DFT results

We ran DFT (r2SCAN) on interstitial O at the (211) twin boundary in θ-CuAl2 (most stable interstitial site, one solute atom per 0.74 nm²) (remark: not checked against measurements) and found that its ΔE_seg (bulk interstitial reference in CuAl2, negative = segregation favored) is -0.40 eV.
When interstitial N at the metastable form of the coincidence interface of Al-terminated θ-CuAl2(001) with Ta-terminated WC-type TaN(0001) (one solute atom per 1.08 nm², matched at 3:15 surface cells, rotated by 15°, TaN strained by 0.1% and -3.7%) is calculated with DFT (r2SCAN) (remark: not checked against measurements; an idealized interface, with no sites tried inside the TaN; the clean interface may be only metastable), the ΔE_seg for the preferred segregation site, vs an interstitial site in bulk CuAl2 (<0 = bound) is -0.41 eV.
We ran DFT (r2SCAN) on interstitial B at the coincidence interface of Al-terminated θ-CuAl2(001) with TiN(001) (most stable interstitial site, one solute atom per 0.72 nm², matched at 1:4 surface cells, rotated by 0°, TiN strained by 0.3% and 0.3%) (remark: not checked against measurements; an idealized interface, with no sites tried inside the TiN) and found that its ΔE_seg (bulk interstitial reference in CuAl2, negative = segregation favored) is -0.38 eV.